First-principles data

titanium orthosilicate (space group Cmmm, #65) (+3% [010]/[001] shear strain) was studied in BLYP, where its strain energy equals 3.000 meV/atom and its shear stress equals 3.298 GPa. rhombohedral barium bismuth oxide (under uniaxial strain of -1.6% in the [0001] direction) was studied in DFT-r2SCAN, where its strain energy equals 1.781 meV/atom and its uniaxial stress (tension positive) equals -2.161 GPa. Within SevenNet-l3i5 (machine-learned potential), CoSi2WZr (space group I-4m2, #119) (biaxially strained by -3% in the (110) plane) is found to have a strain energy of 25.60 meV/atom and an average in-plane stress (tensile positive) of -8.876 GPa. BaO3Pd (space group P63mc, #186) ([11-20] axis strained by +2.4%, remaining dimensions unchanged) was studied in DFT-r2SCAN, where its strain energy equals 3.133 meV/atom and its uniaxial stress (tension positive) equals 2.672 GPa.